Compound & Space group & Theory & Result \\
\hline
monoclinic Ir$_2$O$_7$Ti & #14 & r²SCAN+rVV10 & crystal density 8.44 g/cm3; energy relative to competing phases 85 meV atom⁻¹; cohesion energy 5.53 eV per atom; density of states at the Fermi level 0.36 per eV per atom \\
orthorhombic Se$_4$Si & #45 & r²SCAN+rVV10 & crystal density 3.92 g/cm3; cohesion energy 3.34 eV per atom \\
orthorhombic F$_6$FeMo & #74 & r²SCAN+U & crystal density 2.89 g/cm3 \\
rhombohedral Mg$_3$O$_6$Ru & #148 & r2SCAN meta-GGA & crystal density 4.20 g/cm3; energy relative to competing phases 59 meV atom⁻¹; cohesion energy 4.96 eV per atom; density of states at the Fermi level 0.31 per eV per atom \\
orthorhombic IrLi$_3$O$_3$ & #71 & r2SCAN meta-GGA & crystal density 6.35 g/cm3; cohesion energy 4.42 eV per atom \\
triclinic CsLaS$_{10}$Sn$_4$ & #2 & r²SCAN+rVV10 & crystal density 4.08 g/cm3; energy relative to competing phases 43 meV atom⁻¹; cohesion energy 4.03 eV per atom \\
TiIrF5 & Amm2 & r²SCAN+U & crystal density 6.13 g/cm3; energy relative to competing phases 117 meV atom⁻¹; density of states at the Fermi level 0.23 per eV per atom \\
orthorhombic GeRe$_4$Tc$_5$ & #38 & r2SCAN meta-GGA & crystal density 15.11 g/cm3; energy relative to competing phases 10 meV atom⁻¹; cohesion energy 6.57 eV per atom; density of states at the Fermi level 0.62 per eV per atom \\
orthorhombic Ca$_3$Ru & #65 & r2SCAN meta-GGA & crystal density 2.75 g/cm3; energy relative to competing phases 134 meV atom⁻¹; cohesion energy 3.00 eV per atom; density of states at the Fermi level 0.63 per eV per atom \\
monoclinic B$_2$CoOs$_4$Sc$_2$W & #10 & r2SCAN meta-GGA & crystal density 13.92 g/cm3; energy relative to competing phases 51 meV atom⁻¹; cohesion energy 7.00 eV per atom; density of states at the Fermi level 0.41 per eV per atom \\
trigonal Si$_8$Sr & #164 & r2SCAN meta-GGA & crystal density 2.69 g/cm3; energy relative to competing phases 36 meV atom⁻¹; cohesion energy 4.46 eV per atom; density of states at the Fermi level 0.02 per eV per atom \\
monoclinic MoO$_7$Sn$_2$ & #4 & r²SCAN+rVV10 & crystal density 6.15 g/cm3; energy relative to competing phases 22 meV atom⁻¹; cohesion energy 5.28 eV per atom \\